Calculations on Al3Co [P63/mmc] with r2SCAN+rVV10 yield a density of states within about 0.2 eV of the Fermi energy of 0.175 states/eV per atom.
With vdW-DF-cx, we obtain for Ag2Se [P-3m1] (remark: doubtful: it relaxed to a cell whose proportions differ from the given one's by over 8%) a density of states within about 0.2 eV of the Fermi energy of 0.307 states/eV per atom and a Fermi-surface average of v_F of 3.272 10⁵ m/s.
With HSE06 hybrid DFT, we obtain for HfNb5 [C2/m] a density of states within about 0.2 eV of the Fermi energy of 1.123 states/eV per atom.
With DFT (PBEsol), we obtain for InCuPd4 [P3m1] a density of states within about 0.2 eV of the Fermi energy of 1.314 states/eV per atom, a spin polarisation near the Fermi level of -10.39 %, a polycrystalline shear modulus in the Voigt-Reuss-Hill approximation of 37.32 GPa, a Hill Young's modulus E_H of 103.8 GPa, a C11 of 188.9 GPa and a C12 of 138.4 GPa.
Calculations on Zn2PtBaSi [I4mm] with DFT (PBEsol) yield a density of states within about 0.2 eV of the Fermi energy of 0.424 states/eV per atom, a polycrystalline shear modulus in the Voigt-Reuss-Hill approximation of 30.19 GPa, a Hill Young's modulus E_H of 80.41 GPa, a C11 of 123.8 GPa, a C12 of 35.49 GPa and a C13 of 70.53 GPa.
Calculations on Pr2LiSe3H [Immm] with DFT (PBEsol) (remark: doubtful) yield a density of states within about 0.2 eV of the Fermi energy of 2.395 states/eV per atom.
Calculations on SnTaTiSe6 [P3m1] (fixed HfTaSnSe6 cell) with HSE03 yield a density of states within about 0.2 eV of the Fermi energy of 0.300 states/eV per atom.
With TPSS, we obtain for Ir3Mo [P63/mmc] a density of states within about 0.2 eV of the Fermi energy of 0.599 states/eV per atom.
With OFR2, we obtain for In2RuZr6 [P-62m] a density of states within about 0.2 eV of the Fermi energy of 1.204 states/eV per atom.
With HSE12s+SOC, we obtain for Sc3RuGa2Al3 [P-62m] a density of states within about 0.2 eV of the Fermi energy of 0.383 states/eV per atom.
With HSE06 hybrid DFT, we obtain for ZrPt5Sb [P4/mmm] a density of states within about 0.2 eV of the Fermi energy of 0.372 states/eV per atom.
Calculations on Au6PdCa [I4/mmm] with DFT-LDA yield a density of states within about 0.2 eV of the Fermi energy of 0.262 states/eV per atom.
Calculations on Li6Ag2B [Fm-3m] with DFT (PBEsol) yield a density of states within about 0.2 eV of the Fermi energy of 0.409 states/eV per atom.
With N12, we obtain for Al4ScY [F-43m] a density of states within about 0.2 eV of the Fermi energy of 0.619 states/eV per atom.
With revTPSS, we obtain for ScPd2Mg2 [P-3m1] (on the lattice of ScPd2In2) a density of states within about 0.2 eV of the Fermi energy of 0.559 states/eV per atom.
With DFT (PBEsol), we obtain for Mg3Pt2Au [P4/mmm] (-1.5% biaxial strain in the (110) plane) a density of states within about 0.2 eV of the Fermi energy of 0.236 states/eV per atom, a ΔE vs. the undeformed cell of 4.428 meV/atom and an average in-plane normal stress (+ tensile, − compressive) of -3.051 GPa.